Computed values

compound  space group  method  result
Mn2PtS6  C2/m  r2SCAN+rVV10  C11 51.1 GPa; C12 23.4 GPa; C13 42.9 GPa; C22 148 GPa; C23 24.5 GPa; C33 68.6 GPa
Ag2CsO18P6  C2/m  r2SCAN  local magnetic moment on Ag 0.27 μB
Sc4Pd3In  R-3m  r2SCAN  bulk modulus B0 107 GPa
NiVSbO6  P-31c  r2SCAN+U  ⟨μ_spin(Ni)⟩ including induced moments 2 μB
Bi6O12Ru  P-1  HSE06  calculated minimum direct band gap 0.58 eV
C14H18F4I2N2S2  P-1  r2SCAN+rVV10  N-site Vzz -8.69 ×10²¹ V/m²; EFG asymmetry (N) 0.19; absolute value of the nuclear quadrupole coupling constant of nitrogen 4.30 MHz; highest N NQR frequency 3.42 MHz; S-site Vzz -26.1 ×10²¹ V/m²; EFG asymmetry (S) 0.57
Au5Zn2Ga2  C2/m  r2SCAN  hyperbolic spectral bandwidth Δ(ħω) 0.00 eV; mean interband ε″ (800–2500 nm) 50
Mg3Pd2Pt2  C2/m  r2SCAN  σ_abs/V for a small spherical nanoparticle in water at λ = 400–700 nm 24 μm²/μm³; σ_abs/V for a small spherical nanoparticle in water at λ = 700–1350 nm 5.3 μm²/μm³
Al3Mg7  C2/m  r2SCAN  real dielectric function ε1(633 nm) -35; imaginary part of the dielectric function at 633 nm 20
Mg4S5Y  I4/mmm  r2SCAN  calculated band gap 0.00 eV
C26H36MnN2O14  P-1  r2SCAN+rVV10 shifted to the HSE06 gap  direct absorption edge (α = 1 μm⁻¹) 5.50 eV; calculated excess of the optical onset over the energy gap 1.48 eV; direct absorption edge (α = 10 μm⁻¹) 5.59 eV; direct contribution to the absorption coefficient at 589 nm 0.00 per μm; ideal PCE at 0.5 μm absorber thickness (direct transitions only) 0.0 %
CaP2Zr  R-3m  r2SCAN  σ_abs/V for a small spherical nanoparticle in water at λ = 400–700 nm 17 μm²/μm³; σ_abs/V for a small spherical nanoparticle in water at λ = 700–1350 nm 4.3 μm²/μm³
AlMg2Rh3  Cmmm  r2SCAN  Mg-site Vzz -0.18 ×10²¹ V/m²; EFG asymmetry (Mg) 0.60; absolute value of the nuclear quadrupole coupling constant of magnesium 0.872 MHz; highest Mg NQR frequency 0.246 MHz; Al-site Vzz -0.75 ×10²¹ V/m²; EFG asymmetry (Al) 0.03
Na2Se5Si2  Cmcm  r2SCAN + spin-orbit coupling  valence-band spin splitting Δv 0.00 meV; VB spin-splitting coefficient α 0.00 eV Å; conduction-band spin splitting 0.00 meV; conduction band spin splitting parameter αc 0.00 eV Å
IrLaNi4  Cmmm  r2SCAN  real dielectric function ε1(633 nm) -7.2; imaginary part of the dielectric function at 633 nm 28
CoCu3Y4  P4/mmm  r2SCAN  Js 0.062 T; spin polarization of the density of states at the Fermi level -1 %